Calculated properties

When a C atom occupying an O lattice site in polar orthorhombic HfO$_{2}$ [Pca2$_{1}$] (4-fold Hf-coordinated O site, mean distance 2.18 Å, total magnetic moment 0 μB for q = +6 and 1 μB for q = +5, metastable configuration for q = +5) is calculated with r2SCAN meta-GGA (remark: it has rearranged away from the named sites; one charge is never the lowest (negative U); an unsure charge correction; a lower structure may be missing; from an extrapolated curve; such values missed their lab check), the ΔE$_{rel}$ at q = +5, initial geometry q = +6 is 0.98 eV and the Huang–Rhys factor in charge state +5, starting from the geometry of charge state +6 is 28. We ran DD-r2SCAN on Ge on Si's site next to interstitial Si in diamond cubic Si [Fd-3m] (net spin 1 μB at charge +1 and 0 μB at charge 0, in a metastable form at charge +1) (remark: it has rearranged away from the named sites; one charge is never the lowest (negative U); such values missed their lab check) and found that its ΔE$_{rel}$ at q = +1, initial geometry q = 0 is 0.26 eV and its ΔE$_{rel}$ at q = 0, initial geometry q = +1 is 0.32 eV. When a complex of a F atom occupying an O lattice site and a vacancy on the O sublattice in α-quartz SiO$_{2}$ [P3$_{2}$21] (μ$_{tot}$(q = +3) = 0 μB, μ$_{tot}$(q = +2) = 1 μB, q = +2 in a metastable atomic configuration) is calculated with r2SCAN meta-GGA (remark: one charge is never the lowest (negative U); the pair isn't bound at some charges; an unsure charge correction; such values missed their lab check), the ΔE$_{rel}$ at q = +3, initial geometry q = +2 is 2.15 eV. When a Mn atom occupying an Al lattice site in wurtzite AlN [P6$_{3}$mc] (net magnetization 2 μB (q = +2), 3 μB (q = +1)) is calculated with HISS (remark: such values missed their lab check), the ΔE$_{rel}$ at q = +2, initial geometry q = +1 is 0.78 eV, the Huang–Rhys factor in charge state +2, starting from the geometry of charge state +1 is 10, the effective vibrational quantum ħΩ at charge +2 along the generalized coordinate Q between charge states +2 and +1 is 68 meV, the ΔE$_{rel}$ at q = +1, initial geometry q = +2 is 0.96 eV, the Huang–Rhys factor in charge state +1, starting from the geometry of charge state +2 is 13 and the effective vibrational quantum ħΩ at charge +1 along the generalized coordinate Q between charge states +2 and +1 is 68 meV. When Zr on Ga's site in zinc-blende GaP [F-43m] (net spin 0 μB at charge +1 and 1 μB at charge 0) is calculated with DD-r2SCAN (remark: such values missed their lab check), the ΔE$_{rel}$ at q = +1, initial geometry q = 0 is 0.10 eV, the Huang–Rhys factor in charge state +1, starting from the geometry of charge state 0 is 3.9, the effective vibrational quantum ħΩ at charge +1 along the generalized coordinate Q between charge states +1 and 0 is 23 meV, the ΔE$_{rel}$ at q = 0, initial geometry q = +1 is 0.10 eV, the Huang–Rhys factor in charge state 0, starting from the geometry of charge state +1 is 3.8 and the effective vibrational quantum ħΩ at charge 0 along the generalized coordinate Q between charge states +1 and 0 is 23 meV. We ran r2SCAN meta-GGA on a Ca atom occupying an Y lattice site in cubic Y$_{2}$O$_{3}$ (6-fold O-coordinated Y site, mean distance 2.28 Å, total magnetic moment 1 μB for q = 0 and 0 μB for q = -1) (remark: the same atoms are lower as another defect; depends on the cell's size; from an extrapolated curve; such values missed their lab check) and found that its ΔE$_{rel}$ at q = 0, initial geometry q = -1 is 0.31 eV and its Huang–Rhys factor in charge state 0, starting from the geometry of charge state -1 is 4.3. We ran HISS on Ir on Zn's site in wurtzite ZnO [P63mc] (net spin 1 μB at charge +2 and 2 μB at charge +1) (remark: such values missed their lab check) and found that its ΔE$_{rel}$ at q = +2, initial geometry q = +1 is 1.14 eV, its Huang–Rhys factor in charge state +2, starting from the geometry of charge state +1 is 33, its effective vibrational quantum ħΩ at charge +2 along the generalized coordinate Q between charge states +2 and +1 is 31 meV, its ΔE$_{rel}$ at q = +1, initial geometry q = +2 is 1.20 eV, its Huang–Rhys factor in charge state +1, starting from the geometry of charge state +2 is 35 and its effective vibrational quantum ħΩ at charge +1 along the generalized coordinate Q between charge states +2 and +1 is 31 meV. We ran r2SCAN with HSE06 band edges on Pt on Ge's site in diamond-cubic Ge [Fd-3m] (remark: an unsure finite-size correction; unreliable, as a larger cell changes the relaxation energy greatly; this method missed its lab check on levels) and found that its relaxation energy for hole capture in charge state -1 is 0.13 eV. We ran HISS on a Fe interstitial defect in alpha-Al$_{2}$O$_{3}$ (net magnetization 1 μB (q = -1), 2 μB (q = -2)) (remark: one charge is never the lowest (negative U); the spin is unsure; a lower electronic state was found; such values missed their lab check) and found that its ΔE$_{rel}$ at q = -1, initial geometry q = -2 is 1.76 eV. We ran HISS on a W atom occupying a Ge lattice site in rutile GeO$_{2}$ (net magnetization 0 μB (q = +2), 1 μB (q = +1)) (remark: such values missed their lab check) and found that its ΔE$_{rel}$ at q = +2, initial geometry q = +1 is 0.95 eV, its Huang–Rhys factor in charge state +2, starting from the geometry of charge state +1 is 14, its effective vibrational quantum ħΩ at charge +2 along the generalized coordinate Q between charge states +2 and +1 is 59 meV, its ΔE$_{rel}$ at q = +1, initial geometry q = +2 is 0.98 eV, its Huang–Rhys factor in charge state +1, starting from the geometry of charge state +2 is 15 and its effective vibrational quantum ħΩ at charge +1 along the generalized coordinate Q between charge states +2 and +1 is 59 meV. We ran HISS on C on O's site next to a vacancy of O in beta-Ga2O3 [C2/m] (on the O site with 4 Ga neighbours at a mean 2.01 Å and the O site with 3 Ga neighbours at a mean 1.87 Å, net spin 1 μB at charge +3 and 0 μB at charge +2) (remark: one charge is never the lowest (negative U); the pair isn't bound at some charges; such values missed their lab check) and found that its ΔE$_{rel}$ at q = +3, initial geometry q = +2 is 1.31 eV, its Huang–Rhys factor in charge state +3, starting from the geometry of charge state +2 is 32, its effective vibrational quantum ħΩ at charge +3 along the generalized coordinate Q between charge states +3 and +2 is 35 meV, its ΔE$_{rel}$ at q = +2, initial geometry q = +3 is 1.41 eV, its Huang–Rhys factor in charge state +2, starting from the geometry of charge state +3 is 32 and its effective vibrational quantum ħΩ at charge +2 along the generalized coordinate Q between charge states +3 and +2 is 40 meV. We ran DD-r2SCAN on a B-on-N antisite in zinc-blende BN (net magnetization 1 μB (q = -1), 0 μB (q = -2)) (remark: such values missed their lab check) and found that its ΔE$_{rel}$ at q = -1, initial geometry q = -2 is 0.81 eV, its Huang–Rhys factor in charge state -1, starting from the geometry of charge state -2 is 6.4, its effective vibrational quantum ħΩ at charge -1 along the generalized coordinate Q between charge states -1 and -2 is 120 meV, its ΔE$_{rel}$ at q = -2, initial geometry q = -1 is 0.83 eV, its Huang–Rhys factor in charge state -2, starting from the geometry of charge state -1 is 6.1 and its effective vibrational quantum ħΩ at charge -2 along the generalized coordinate Q between charge states -1 and -2 is 131 meV. When a complex of a Li atom occupying a Zn lattice site and a Li atom occupying a Zn lattice site in ZnGaInO$_{4}$ [P2/m] (cation-ordered cell, M = 1 μB at charge -1, M = 0 μB at charge -2) is calculated with HISS (remark: the pair isn't bound at some charges; such values missed their lab check), the ΔE$_{rel}$ at q = -1, initial geometry q = -2 is 1.66 eV, the Huang–Rhys factor in charge state -1, starting from the geometry of charge state -2 is 60, the effective vibrational quantum ħΩ at charge -1 along the generalized coordinate Q between charge states -1 and -2 is 25 meV, the ΔE$_{rel}$ at q = -2, initial geometry q = -1 is 1.77 eV, the Huang–Rhys factor in charge state -2, starting from the geometry of charge state -1 is 48 and the effective vibrational quantum ħΩ at charge -2 along the generalized coordinate Q between charge states -1 and -2 is 34 meV. When Pt on Ti's site in rutile TiO2 [P42/mnm] (net spin 1 μB at charge -1 and 0 μB at charge -2) is calculated with HISS (remark: the spin is unsure; a lower electronic state was found; depends on the cell's size; such values missed their lab check), the ΔE$_{rel}$ at q = -1, initial geometry q = -2 is 0.54 eV, the Huang–Rhys factor in charge state -1, starting from the geometry of charge state -2 is 7.5, the effective vibrational quantum ħΩ at charge -1 along the generalized coordinate Q between charge states -1 and -2 is 58 meV, the ΔE$_{rel}$ at q = -2, initial geometry q = -1 is 0.45 eV, the Huang–Rhys factor in charge state -2, starting from the geometry of charge state -1 is 6.3 and the effective vibrational quantum ħΩ at charge -2 along the generalized coordinate Q between charge states -1 and -2 is 53 meV. We ran HISS on an As atom occupying a Zr lattice site in monoclinic ZrO$_{2}$ [P2$_{1}$/c] (net magnetization 0 μB (q = +1), 1 μB (q = 0)) (remark: one charge is never the lowest (negative U); such values missed their lab check) and found that its ΔE$_{rel}$ at q = +1, initial geometry q = 0 is 2.35 eV and its ΔE$_{rel}$ at q = 0, initial geometry q = +1 is 2.40 eV. We ran r2SCAN meta-GGA on a substitutional Ga atom in C [Fd$\bar{3}$m] (net magnetization 1 μB (q = 0), 0 μB (q = -1)) (remark: from an extrapolated curve; such values missed their lab check) and found that its ΔE$_{rel}$ at q = 0, initial geometry q = -1 is 0.09 eV and its Huang–Rhys factor in charge state 0, starting from the geometry of charge state -1 is 1.3. When a N interstitial defect in bixbyite In$_{2}$O$_{3}$ [Ia$\bar{3}$] (net magnetization 1 μB (q = +2), 2 μB (q = +1)) is calculated with HISS (remark: such values missed their lab check), the ΔE$_{rel}$ at q = +2, initial geometry q = +1 is 3.11 eV. When Si on Hf's site next to a vacancy of O in HfZrO4 [Pc] (on the O site with 2 Hf + 1 Zr neighbours at a mean 2.11 Å, net spin 0 μB at charge 0 and 1 μB at charge -1, in a metastable form at charge 0) is calculated with r2SCAN meta-GGA (remark: from an extrapolated curve; such values missed their lab check), the ΔE$_{rel}$ at q = -1, initial geometry q = 0 is 0.97 eV. We ran HISS on a Fe atom occupying a La lattice site in hexagonal La$_{2}$O$_{3}$ (net magnetization 4 μB (q = -1), 3 μB (q = -2)) (remark: it has rearranged away from the named sites; a lower electronic state was found; such values missed their lab check) and found that its ΔE$_{rel}$ at q = -1, initial geometry q = -2 is 1.80 eV and its ΔE$_{rel}$ at q = -2, initial geometry q = -1 is 1.48 eV. We ran HSE06 hybrid DFT on a Fe atom occupying a Si lattice site in beta-SiC (net magnetization 4 μB (q = 0), 5 μB (q = -1)) (remark: such values missed their lab check) and found that its ΔE$_{rel}$ at q = 0, initial geometry q = -1 is 0.27 eV, its Huang–Rhys factor in charge state 0, starting from the geometry of charge state -1 is 3.7, its effective vibrational quantum ħΩ at charge 0 along the generalized coordinate Q between charge states 0 and -1 is 64 meV, its ΔE$_{rel}$ at q = -1, initial geometry q = 0 is 0.29 eV, its Huang–Rhys factor in charge state -1, starting from the geometry of charge state 0 is 3.8 and its effective vibrational quantum ħΩ at charge -1 along the generalized coordinate Q between charge states 0 and -1 is 69 meV. We ran HSE06 hybrid DFT on a Ta atom occupying a Sb lattice site in orthorhombic Sb$_{2}$Se$_{3}$ [Pnma] (4c Wyckoff site, 5 Se neighbors, mean distance 2.84 Å) (remark: unreliable, as a larger cell changes the relaxation energy greatly) and found that its relaxation energy for hole capture in charge state +1 is 0.10 eV and its mean phonon energy of the q → q + 1 hole-capture transition with q = +1 is 19 meV. We ran HSE06 hybrid DFT on a complex of a Be atom occupying a Ga lattice site and a vacancy on the Ga sublattice in wurtzite GaN [P6$_{3}$mc] (net magnetization 2 μB (q = 0), 3 μB (q = -1)) (remark: the same atoms are lower as another defect; may be a broken-symmetry spin state; the spin is unsure; such values missed their lab check) and found that its ΔE$_{rel}$ at q = 0, initial geometry q = -1 is 0.57 eV, its Huang–Rhys factor in charge state 0, starting from the geometry of charge state -1 is 15, its effective vibrational quantum ħΩ at charge 0 along the generalized coordinate Q between charge states 0 and -1 is 33 meV, its ΔE$_{rel}$ at q = -1, initial geometry q = 0 is 0.43 eV, its Huang–Rhys factor in charge state -1, starting from the geometry of charge state 0 is 11 and its effective vibrational quantum ħΩ at charge -1 along the generalized coordinate Q between charge states 0 and -1 is 30 meV. When Co on Zn's site in ZnTe [F-43m] (net spin 3 μB at charge 0 and 2 μB at charge -1) is calculated with r2SCAN meta-GGA (remark: such values missed their lab check), the ΔE$_{rel}$ at q = 0, initial geometry q = -1 is 0.16 eV, the Huang–Rhys factor in charge state 0, starting from the geometry of charge state -1 is 12, the effective vibrational quantum ħΩ at charge 0 along the generalized coordinate Q between charge states 0 and -1 is 11 meV, the ΔE$_{rel}$ at q = -1, initial geometry q = 0 is 0.15 eV, the Huang–Rhys factor in charge state -1, starting from the geometry of charge state 0 is 11 and the effective vibrational quantum ħΩ at charge -1 along the generalized coordinate Q between charge states 0 and -1 is 11 meV. We ran HSE06 hybrid DFT on a Ni atom occupying a Sn lattice site in rutile SnO$_{2}$ [P4$_{2}$/mnm] (μ$_{tot}$(q = 0) = 0 μB, μ$_{tot}$(q = -1) = 1 μB, q = -1 in a metastable atomic configuration) (remark: such values missed their lab check) and found that its ΔE$_{rel}$ at q = 0, initial geometry q = -1 is 0.86 eV, its Huang–Rhys factor in charge state 0, starting from the geometry of charge state -1 is 17, its effective vibrational quantum ħΩ at charge 0 along the generalized coordinate Q between charge states 0 and -1 is 43 meV, its ΔE$_{rel}$ at q = -1, initial geometry q = 0 is 0.92 eV, its Huang–Rhys factor in charge state -1, starting from the geometry of charge state 0 is 19 and its effective vibrational quantum ħΩ at charge -1 along the generalized coordinate Q between charge states 0 and -1 is 42 meV. When a F atom occupying an O lattice site in zircon-type HfSiO$_{4}$ (net magnetization 0 μB (q = +1), 1 μB (q = 0)) is calculated with HISS (remark: one charge is never the lowest (negative U); such values missed their lab check), the ΔE$_{rel}$ at q = +1, initial geometry q = 0 is 3.49 eV and the ΔE$_{rel}$ at q = 0, initial geometry q = +1 is 1.23 eV.